DFT results

1. LaNi3Si (space group P4mm, No. 99): r2SCAN density ρ 7.251 g/cm^3, average nearest-neighbor distance 2.426 angstrom, length of lattice vector a 4.044 angstrom, c lattice constant 4.804 angstrom, Ni-site bond distance averaged over the first neighbor shell 2.286 angstrom
2. Na2LaSbTe4 (space group P2/m, No. 10): r2SCAN+D3(BJ)-ATM average high-frequency dielectric constant 9.310, mean long-wavelength refractive index 3.051